Calculated properties

compound; system; theory; remark; result
F_O defect in a-Ga-Zn-O (Ga/Zn = 5/1); mean over sites; HSE06 (relaxed in HSE06); "a learned potential made the glass; not checked against measurements"; E_CBM - E(−1/+1) -0.04 eV
Cl_O defect in a-Ga-Zn-O (Ga/Zn = 1/2); mean over sites; HSE06 (relaxed in HSE06); "a learned potential made the glass; not checked against measurements; some of its traps are shallow in r2SCAN, and may ionise in a larger cell"; E_CBM - E(−1/+1) -0.35 eV
O at an interstitial site in amorphous InGaZnO4 formed by cooling at 270 K/ps; at a site where it rests at charge 0 as a peroxide ion, with O bonded to Zn at 1.94 Å, Zn at 1.98 Å, and O bonded to Zn at 1.93 Å, In at 2.15 Å; r2SCAN meta-GGA; "a learned potential made the glass; not checked against measurements, and a related check on crystals missed; a single hole may be bound too weakly; one site in one model; includes a lasting rearrangement of the glass"; "E_CBM - E(−2/−1) 0.86 eV; E(−2/−1) - E_VBM 0.37 eV"
amorphous gallium zinc oxide (Ga:Zn = 2:1 in atomic ratio) with interstitial oxygen; mean over sites; DD-PBE0; "a learned potential made the glass; not checked against measurements, and a related check on crystals missed"; "E_CBM - E(−2/0) 2.19 eV; E(−2/0) - E_VBM 2.23 eV"
interstitial O in amorphous In2O3; at a site where it rests at charge 0 as a peroxide ion, with O bonded to In at 2.15 Å, In at 2.40 Å, and O bonded to In at 2.20 Å, In at 2.23 Å, In at 2.26 Å; r2SCAN meta-GGA; "a learned potential made the glass; not checked against measurements, and a related check on crystals missed; the RPA puts such levels lower in energy; one site in one model"; E_CBM - E(−2/0) 0.62 eV